Computed values

DFT-PBEsol predicts that Al6N5P (P3m1, #156) has an electronic density of states near the Fermi level (within about 0.4 eV) of 0.096 states/eV per atom.
LAK gives Pd3Ni4Ge4Si (I4mm, #107) (-1% (001) biaxial strain) an electronic density of states near the Fermi level (within about 0.4 eV) of 0.381 states/eV per atom.
DFT-r2SCAN gives ordered Ta0.25Nb0.75O2 (C2/m, #12) (pressurized to 15 GPa) an electronic density of states near the Fermi level (within about 0.4 eV) of 0.374 states/eV per atom.
DFT-r2SCAN predicts that beta-pyrochlore CsOs2O6 (+3% (001) biaxial strain) has an electronic density of states near the Fermi level (within about 0.4 eV) of 0.636 states/eV per atom, an elastic strain energy of 20.22 meV atom⁻¹ and a direction-averaged in-plane stress σip (positive for tension) of 7.270 GPa.
DFT (LDA) predicts that Fe4C (Pm-3m) (no spin) (remark: doubtful) has an electronic density of states near the Fermi level (within about 0.4 eV) of 1.863 states/eV per atom and an energy difference E − E(FM start) of 151.5 meV per Fe atom.
rev-vdW-DF2 predicts that NbW3S7Se (P3m1) (-0.8% uniaxial strain along [11-20]) has an electronic density of states near the Fermi level (within about 0.4 eV) of 0.211 states/eV per atom, an elastic strain energy of 0.790 meV atom⁻¹ and a uniaxial tensile stress (negative in compression) of -1.585 GPa.
r²SCAN+D3(BJ) gives As2AlB3N6 (P3m1, #156) an electronic density of states near the Fermi level (within about 0.4 eV) of 0.169 states/eV per atom.
DFT-PBE gives Hf2ZrNbO8 (Pmm2, #25) (remark: doubtful) an electronic density of states near the Fermi level (within about 0.4 eV) of 0.306 states/eV per atom.
DFT-PBEsol gives MgCdNi4O8 (F-43m, #216) an electronic density of states near the Fermi level (within about 0.4 eV) of 0.523 states/eV per atom, a spin polarization around the Fermi energy of 73.69 % and a maximum local spin moment of 0.716 μ_B.
DFT (LDA) predicts that Ta3C2Si (P6_3/mmc, #194) has an electronic density of states near the Fermi level (within about 0.4 eV) of 0.441 states/eV per atom.
rVV10 predicts that NbVMo2S8 (P-6m2, #187) has an electronic density of states near the Fermi level (within about 0.4 eV) of 0.319 states/eV per atom, a spin polarization around the Fermi energy of -17.49 % and a maximum local spin moment of 0.822 μ_B.
DFT-PBE predicts that SnGe10Si (Pm, #6) (+0.75% shear deformation between [001] and [010]) has an electronic density of states near the Fermi level (within about 0.4 eV) of 0.052 states/eV per atom.
DFT-PBEsol gives spinel LiCr2O4 (remark: doubtful: the average over energy may be far from the value at the Fermi level itself, and can even change the other way) an electronic density of states near the Fermi level (within about 0.4 eV) of 0.519 states/eV per atom.
DFT-PBEsol predicts that ordered Co2Sb0.75As0.25 (P4mm, #99) (spin-paired calculation) (remark: doubtful) has an electronic density of states near the Fermi level (within about 0.4 eV) of 1.483 states/eV per atom.
DFT-PBEsol predicts that WTeSO9 (P3m1) (remark: doubtful) has an electronic density of states near the Fermi level (within about 0.4 eV) of 0.157 states/eV per atom.
DFT (LDA) gives CuO (P6_3/mmc, #194) (remark: doubtful: it relaxed to a cell whose proportions differ from the given one's by over 8%) an electronic density of states near the Fermi level (within about 0.4 eV) of 0.950 states/eV per atom.
rev-vdW-DF2 gives Janus PtSSe (P3m1, #156) (P3m1 chemical order, 50% hetero-pairs) an electronic density of states near the Fermi level (within about 0.4 eV) of 0.182 states/eV per atom.
DFT-r2SCAN predicts that Al4HfZrC5 (R3m, #160) (+1% (0001) biaxial strain) has an electronic density of states near the Fermi level (within about 0.4 eV) of 0.144 states/eV per atom, an elastic strain energy of 3.523 meV atom⁻¹ and a direction-averaged in-plane stress σip (positive for tension) of 4.741 GPa.
DFT-r2SCAN predicts that Cr5FeSe3Te3 (P3m1, #156) (-1.5% (0001) biaxial strain) has an electronic density of states near the Fermi level (within about 0.4 eV) of 0.607 states/eV per atom, a spin polarization around the Fermi energy of 7.79 % and a maximum local spin moment of 3.782 μ_B.
DFT-PBE predicts that NaSbSTe (Pmm2) has an electronic density of states near the Fermi level (within about 0.4 eV) of 0.220 states/eV per atom.
DFT-PBEsol predicts that ordered Zr0.25Ti0.75Si (Pm, #6) (+2% (100) biaxial strain) has an electronic density of states near the Fermi level (within about 0.4 eV) of 0.408 states/eV per atom, an elastic strain energy of 11.23 meV atom⁻¹ and a direction-averaged in-plane stress σip (positive for tension) of 5.923 GPa.
WC gives Hf3Ta5Si8 (Pm, #6) an electronic density of states near the Fermi level (within about 0.4 eV) of 0.462 states/eV per atom.
DFT-PBEsol predicts that Mo6SbS8 (R-3) (+4.5% biaxial strain in the (0001) plane) has an electronic density of states near the Fermi level (within about 0.4 eV) of 0.490 states/eV per atom, an elastic strain energy of 29.26 meV atom⁻¹ and a direction-averaged in-plane stress σip (positive for tension) of 5.253 GPa.
r²SCAN+rVV10 gives NbMoReWS8 (Pmm2, #25) (+1% (010) biaxial strain) an electronic density of states near the Fermi level (within about 0.4 eV) of 0.317 states/eV per atom.
DFT-PBE gives Ag5Pb2O6 (P-31m) (-1.2% uniaxial strain along [0001]) an electronic density of states near the Fermi level (within about 0.4 eV) of 0.116 states/eV per atom, an elastic strain energy of 0.871 meV atom⁻¹ and a uniaxial tensile stress (negative in compression) of -1.407 GPa.
DFT-PBE predicts that Nb5MoN6 (Amm2, #38) (under uniaxial strain of +2% in the [010] direction) has an electronic density of states near the Fermi level (within about 0.4 eV) of 0.240 states/eV per atom, an elastic strain energy of 6.034 meV atom⁻¹ and a uniaxial tensile stress (negative in compression) of 9.269 GPa.
PBE+D3(BJ) gives Hf2VSnSe8 (P-3m1) an electronic density of states near the Fermi level (within about 0.4 eV) of 0.310 states/eV per atom, a spin polarization around the Fermi energy of 58.15 % and a maximum local spin moment of 1.354 μ_B.
DFT-PBEsol predicts that Zr3Cu2Zn (Fd-3m, #227) (pressurized to 3 GPa) has an electronic density of states near the Fermi level (within about 0.4 eV) of 0.979 states/eV per atom.
DFT-r2SCAN predicts that ThCo3 (R-3m, #166) has an electronic density of states near the Fermi level (within about 0.4 eV) of 1.083 states/eV per atom, a spin polarization around the Fermi energy of -57.59 % and a maximum local spin moment of 1.333 μ_B.
DFT-PBE predicts that Pt4GeSi (Pmmn) (on the lattice of Ni4GeSi) has an electronic density of states near the Fermi level (within about 0.4 eV) of 0.363 states/eV per atom.
DFT-PBE gives TaZrSi2O8 (Amm2, #38) (pressurized to 1.5 GPa) (remark: doubtful) an electronic density of states near the Fermi level (within about 0.4 eV) of 0.269 states/eV per atom.
DFT-PBEsol gives Co3Ni2Cu3Al8 (Pmm2, #25) (pressurized to 10 GPa) an electronic density of states near the Fermi level (within about 0.4 eV) of 0.372 states/eV per atom, a spin polarization around the Fermi energy of 4.32 % and a maximum local spin moment of 0.346 μ_B.